DFT results

crystal	space group	case	theory	remark	result
RbAu₄Cd₆	P-6m2	-	r2SCAN meta-GGA	-	electronic DOS in a window of about ±0.4 eV centered on the Fermi energy 0.350 states/eV per atom
SrCo₂O₃	Cmmm	spin-restricted	DFT (PBEsol)	-	electronic DOS in a window of about ±0.4 eV centered on the Fermi energy 1.047 states/eV per atom
Mg₁₀AlBi	C2	-	PBE+D3(BJ)	doubtful: the k-mesh, or the interpolation on it, may be too coarse	electronic DOS in a window of about ±0.4 eV centered on the Fermi energy 0.427 states/eV per atom
HfSi₃C₂Ge₂	P3m1	-	vdW-DF-cx	-	electronic DOS in a window of about ±0.4 eV centered on the Fermi energy 0.265 states/eV per atom
YZr2Ni3Al3	Imm2	-	DFT-LDA	-	electronic DOS in a window of about ±0.4 eV centered on the Fermi energy 0.590 states/eV per atom
Hf8C5	R-3m	-	WC	-	electronic DOS in a window of about ±0.4 eV centered on the Fermi energy 0.399 states/eV per atom
Ta₂TiMoS₈	Pmm2	-	r2SCAN+D3(BJ)	-	electronic DOS in a window of about ±0.4 eV centered on the Fermi energy 0.535 states/eV per atom
Au3Ag4In5	Cm	-1.5% biaxial strain in the (010) plane	DFT (PBEsol)	-	electronic DOS in a window of about ±0.4 eV centered on the Fermi energy 0.281 states/eV per atom; mean in-plane stress σ∥ (positive = tensile) -2.343 GPa
TiTa₅Al₂C₄	P3m1	-	r2SCAN meta-GGA	-	electronic DOS in a window of about ±0.4 eV centered on the Fermi energy 0.254 states/eV per atom
Ru2Al9	P21/c	at 6 GPa	DFT (PBE)	-	electronic DOS in a window of about ±0.4 eV centered on the Fermi energy 0.371 states/eV per atom
Sn7Ge2Si7	P3m1	-	r2SCAN meta-GGA	-	electronic DOS in a window of about ±0.4 eV centered on the Fermi energy 0.137 states/eV per atom
BaSr₂Nb₃O₉	P4/mmm	+2.4% biaxial strain parallel to (110)	SCAN	-	electronic DOS in a window of about ±0.4 eV centered on the Fermi energy 0.254 states/eV per atom
ordered HfTa₀.₅Nb₀.₅C₂	I4/mmm	-	MS2	-	electronic DOS in a window of about ±0.4 eV centered on the Fermi energy 0.274 states/eV per atom
Ti4Mo4C5	Cm	-	DFT-LDA	-	electronic DOS in a window of about ±0.4 eV centered on the Fermi energy 0.526 states/eV per atom
Pt₁₀Zn₃Sn₃	Amm2	-2.4% biaxial strain parallel to (100)	DFT (PBEsol)	doubtful: the average over energy may be far from the value at the Fermi level itself, and can even change the other way	electronic DOS in a window of about ±0.4 eV centered on the Fermi energy 0.314 states/eV per atom
WMo₂ReS₈	Cm	ε_[010] = -1.5%, uniaxial	r2SCAN+D3(BJ)	-	electronic DOS in a window of about ±0.4 eV centered on the Fermi energy 0.216 states/eV per atom; E_strain 2.199 meV per atom; axial stress under uniaxial loading (tensile positive) -2.747 GPa